crystal, space group, system, theory, remark, WF [eV]
NiZn, -, "(110) film, about 12 Å thick, with Li for the outermost Zn", LDA, -, 3.77
In₂Hg, -, "thin film exposing the (100) face, about 9 Å thick, with Zn for the outermost Hg", vdW-DF-cx, -, 3.72
VSc₂, "P6̄m2, hexagonal", "(112̄0)-oriented surface, 11.7 Å film", PBEsol, -, 3.78
MoWTe₄, -, two-dimensional crystal, WC, -, 4.48
NiFe₃B₂, "Fmm2, orthorhombic", "(110)-oriented surface, 7.0 Å film", PBE, -, 4.29
SnTiS₂Se₂, "Cm, monoclinic", "two-dimensional crystal, 1 layer", r²SCAN+rVV10, doubtful, 5.98
sudburyite (palladium antimonide), "P6₃/mmc, hexagonal", "(112̄0)-oriented surface, 8.2 Å film", revPBE, -, 4.49
HfNbCN, R3m, "(11-20) surface, 6.3 Å film", r²SCAN+rVV10, -, 3.58